Simulation summary

## Fe5Si (P-62m), (0001) biaxial strain, ε = +1%
PBEsol results
remark: doubtful
strain-induced change in total energy: 3.499 meV per atom

## YPdAl5 (P4/mmm), -1% axial strain in the [100] direction
HISS+SOC results
density of states within about 0.2 eV of the Fermi energy: 0.255 states/eV per atom

## AgCu3Al8 (C222)
r²SCAN results
remark: doubtful
density of states within about 0.4 eV of the Fermi energy: 0.299 states/eV per atom

## In2Ga2PSb3 (P3m1), at 6 GPa
PBEsol results
volume per atom: 26.6 Å³/atom

## Cu2ZnSiS2Se2 (Fmm2), at 8 GPa
LDA results
theoretical minimum vertical band gap: 1.310 eV

## YPd (Cmcm)
r²SCAN results
density of states within about 0.2 eV of the Fermi energy: 0.662 states/eV per atom
⟨vF⟩: 4.844 10⁵ m/s
Hill-averaged shear modulus GH: 27.81 GPa
polycrystalline Young's modulus (Hill): 75.56 GPa
Poisson's ratio (Voigt–Reuss–Hill average): 0.358
longitudinal wave velocity of the polycrystalline aggregate: 4.169 km s⁻¹

## La3Mg4Lu (P4/mmm)
SevenNet-l3i5 (machine-learned potential) results
remark: without LO-TO splitting
ω_max(Γ): 177 cm^-1

## TiMnTe4 (P-3m1)
LDA results
net spin moment: 0.38 μB per atom

## Pt3AgIn2 (P4/mmm)
r²SCAN results
elastic constant C33: 189.2 GPa
elastic constant C44: 58.74 GPa
Poisson's ratio (Voigt–Reuss–Hill average): 0.439
longitudinal wave velocity of the polycrystalline aggregate: 3.566 km s⁻¹
transverse acoustic velocity vT in polycrystalline form: 1.174 km s⁻¹
Debye temperature derived from elastic moduli: 154.2 K

## PtCu3 (P4/nmm), (001) biaxial strain, ε = -1.2%
r²SCAN results
a-axis length: 2.691 Å
c: 13.78 Å
theoretical density: 12.84 g/cc
mean nearest-neighbour (NN) spacing: 2.527 Å
shortest Pt nearest-neighbour distance: 2.629 Å
longest Pt–X distance (X = first-shell neighbor): 2.830 Å

## Sr2Ni3O8 (C2/m)
PBEsol results
volume per atom: 12.0 Å³/atom

## Ag2InGaS4 (I-42m)
LAK results
remark: doubtful: it includes the strain energy of another functional's geometry
formation enthalpy: -0.71 eV atom⁻¹

## MgY2 (I4/mmm), (100) biaxial strain, ε = +2.25%
r²SCAN results
c: 12.90 Å
theoretical density: 3.675 g/cc
mean nearest-neighbour (NN) spacing: 3.311 Å
shortest Y nearest-neighbour distance: 3.311 Å
longest Y–X distance (X = first-shell neighbor): 3.936 Å
lattice strain perpendicular to the (100) planes: -1.952 %

## CrMoP2 (P-6m2), P-6m2-ordered, unlike-pair fraction 19%
PBEsol results
formation enthalpy: -0.65 eV atom⁻¹

## ordered Mg0.25Cd0.25Zn0.25Hg0.25Se (Pmm2)
PET-OMAD-S (machine-learned potential) results
formation enthalpy: -0.65 eV atom⁻¹

## Ca2CoO3Br (P4/nmm)
HSE06+D3(BJ) results
theoretical minimum vertical band gap: 2.820 eV
directionally averaged hole effective mass (harmonic mean): 1.115 m_0

## VPt (P4/mmm)
PBEsol results
bulk modulus B0: 270 GPa

## CoTi3Cu4 (P4mm)
PBEsol results
volume per atom: 12.8 Å³/atom

## MnFe3PtNi3 (Cm), +1.2% shear strain between [010] and [001]
r²SCAN results
remark: not the ground state
theoretical bandgap: 0.00 eV

## TiMoN2 (P4/mmm)
optB88-vdW results
formation enthalpy: -1.36 eV atom⁻¹

## C14H12F12I2N2 (P-1), at a pressure of 4 GPa
LDA results
me*: 1.13 m_0

## YTaS4 (P2/m)
BEEF-vdW results
remark: doubtful
me*: 0.41 m_0

## ordered Ga0.75Al0.25Se0.75S0.25 (P3m1)
SCAN+rVV10 results
me*: 0.57 m_0

## Nb10Ga7 (P-31m)
r²SCAN results
volume per atom: 16.9 Å³/atom